First-principles data

Mg6La2Si3 (P31m, trigonal), neutral Vac_Si, 66-atom cell, from the pure elements | PET-OMat-S (machine-learned potential) | defect formation enthalpy ΔHf: 1.41 eV
La3Au2Ag3 (P-62m) | PET-MAD-S 1.6 (machine-learned potential) | cell volume per atom: 25.6 A^3/atom